Computed values

r2SCAN run on Fe2Pt2Al (I4/mmm) finished: energy of formation = -0.54 eV/atom
r2SCAN+U+rVV10 run on MnTiI5 (P-1) finished: calculated least direct gap = 1.60 eV